Simulation summary

Formula	Symmetry	Method	Result
double perovskite Sr2NiReO6	-	r2SCAN+U	permittivity at 633 nm (ε1) 5.4; permittivity at 633 nm (ε2) 0.03
Br4 H1 Pd1	C2/c	r2SCAN+rVV10	site moments (Pd) 0.54 μB
Mg4MnSe5	Cm	r2SCAN+rVV10 shifted to the HSE06 gap	refractive index at 589 nm (at 51° from c) 2.21; refractive index at 589 nm (at 22° from a) 2.21; refractive index at 589 nm (along b) 2.24
hcp Eu	-	DFT (r2SCAN)	colour CIELAB (L*) 76; colour CIELAB (a*) 1; colour CIELAB (b*) 0.00; colour CIELAB (C*) 1
Cu5NiCl12	C2/m	r2SCAN+U+rVV10	largest spin moment within a sphere 1.66 μB
C1 S1 Y2	R-3m	DFT (r2SCAN)	electron effective mass 0.19 electron masses
As1 Cr1 Se1	P213	DFT (r2SCAN)	nearest neighbours (As–Se) 2.43 Å; nearest neighbours (Cr–As) 2.54 Å
K3Na2TcO6	C2/m	DFT (r2SCAN)	electrons per atom (filled shells, K 3p) 5.9; band centre from the valence band top (filled shells, K 3p) -12.33 eV; electrons per atom (filled shells, Tc 4d) 4.2; band centre from the valence band top (filled shells, Tc 4d) -4.32 eV; electrons per atom (filled shells, O 2p) 5.0; band centre from the valence band top (filled shells, O 2p) -1.54 eV
CuCrHfSe4 (copper chromium hafnium selenide)	Imma	DFT (r2SCAN)	electron effective mass 0.29 electron masses
RbTlSnCl4	I4mm	r2SCAN+rVV10	electron density of states mass 2.1 m_e; effective density of conduction states at 300 K 7.9e+19 per cm³; distance to the next conduction band 0.00 eV; hole mass 0.21 m_e; hole density of states mass 0.77 m_e; effective density of valence states at 300 K 1.7e+19 per cm³
La2AgSe (lanthanum silver selenide)	Cmcm	r2SCAN+rVV10	width of hyperbolic range 0.00 eV; mean interband ε2 from 800 to 2500 nm 28
LaAgBi2	P4/nmm	r2SCAN+rVV10	interband ε2 (0.5 eV) 29; interband ε2 (0.75 eV) 12; interband ε2 (1 eV) 10; interband ε2 (1.25 eV) 11; interband ε2 (1.5 eV) 14; interband ε2 (2 eV) 21
CaSnSe3 (calcium tin selenide)	R-3	r2SCAN+rVV10	electron mass (in the ab plane) 0.21 m_e; electron mass (along c) 0.22 m_e
Y2Ru2Sn	Immm	DFT (r2SCAN)	states at Fermi level with spin-orbit coupling 0.67 per eV per atom
Eu-Ga compound EuGa	C2/m	DFT (r2SCAN)	elastic constant (C11) 87.3 GPa; elastic constant (C12) 21.0 GPa; elastic constant (C13) 30.9 GPa; elastic constant (C22) 81.5 GPa; elastic constant (C23) 2.8 GPa; elastic constant (C33) 69.3 GPa
Ca2Pt6Si (calcium platinum silicide)	C2/m	hybrid DFT (HSE06)	calculated band gap 0.0 eV
La3CoIn3Ge2 (lanthanum cobalt indium germanide)	P-62m	DFT (r2SCAN)	field gradient Vzz (La) -3.71 ×10²¹ V/m²; field gradient's asymmetry (La) 0.73; quadrupole coupling size (La) 18.5 MHz; highest NQR line (La) 3.73 MHz; field gradient Vzz (Co) 6.38 ×10²¹ V/m²; field gradient's asymmetry (Co) 0.00
Ti-Rh-Pt-In compound TiRhPtIn	I-4m2	DFT (r2SCAN)	colour CIELAB (L*) 78; colour CIELAB (a*) 3; colour CIELAB (b*) 0.00; colour CIELAB (C*) 3
Ca2Ni3ZnGe4 (calcium nickel zinc germanide)	P-4m2	DFT (r2SCAN)	volume 17 Å³ per atom
gamma-CsPbI3	Pnma	r2SCAN+rVV10	hole mass (along b) 0.25 m_e; hole mass (along c) 0.33 m_e; hole mass (along a) 0.40 m_e
C11H10N2O5S	P-1	r2SCAN+rVV10	field gradient Vzz (S) 6.47 ×10²¹ V/m²; field gradient's asymmetry (S) 0.98; quadrupole coupling size (S) 10.9 MHz; highest NQR line (S) 6.24 MHz
Na2RaP2 (sodium radium phosphide)	I4/mmm	r2SCAN+rVV10	field gradient Vzz (Na) -0.78 ×10²¹ V/m²; field gradient's asymmetry (Na) 0.00; quadrupole coupling size (Na) 1.95 MHz; highest NQR line (Na) 0.977 MHz; field gradient Vzz (Ra) 24.7 ×10²¹ V/m²; field gradient's asymmetry (Ra) 0.00
CrAm3N5 (chromium americium nitride)	I4/mcm	DFT (r2SCAN)	sizes of spin moments (with spin-orbit coupling, Cr) 0.53 μB; net spin moment (with spin-orbit coupling) 17.51 μB per formula unit
CaGa2Sb2 (calcium gallium antimonide)	P63/mmc	r2SCAN+rVV10	states at the Fermi level per eV per atom of its element (Ca 3d) 0.017; states at the Fermi level per eV per atom of its element (Ga 4s) 0.024; states at the Fermi level per eV per atom of its element (Ga 4p) 0.005; states at the Fermi level per eV per atom of its element (Sb 5s) 0.003; states at the Fermi level per eV per atom of its element (Sb 5p) 0.028